## TiGeSiO6 in P2, no. 3
DFT (PBEsol) results
average electron effective mass: 2.84 m_0